| Compound | Symmetry | System | Method | Calculated E_gap [eV] | experimental value |
|---|---|---|---|---|---|
| rock-salt lanthanum phosphide | - | - | HSE06 | 0.17 | - |
| WAlO4 | No. 65 | under biaxial strain of +2% in the (001) plane, other dimensions fixed | HSE06 | 0.00 | - |
| KInCl3 | No. 146 | (0001) in-plane biaxial strain of -1% | HSEsol | 2.93 | - |
| Ca2PdCuP2 | No. 187 | - | r2SCAN | 0.00 | - |
| SrIn2 | No. 74 | - | HSE06 | 0.00 | - |
| Sr4SSe3 | No. 166 | - | optB86b-vdW | 2.20 | - |
| GeSi4 | No. 44 | - | PBE0 | 1.65 | Si0.8Ge0.2 (alloy, amorphous): optical gap 1.62 eV (film, hydrogenated (a-Si1-xGex:H), glow discharge) |
| CdZnSeTe | No. 156 | under biaxial strain of -4.5% in the (0001) plane, other dimensions fixed | HSE06 | 1.06 | - |
| Ba2MgBi2 | No. 36 | - | PBEsol | 0.49 | - |
| Lu6NbO12 | No. 148 | - | HISS | 0.00 | - |
| Bi3O4Cl | No. 123 | - | CAM-B3LYP | 4.73 | Bi3O4Cl (C2/c): optical gap 2.79 eV (powder, indirect) |
| Ga3Al4P3As4 | No. 160 | - | LDA | 1.13 | - |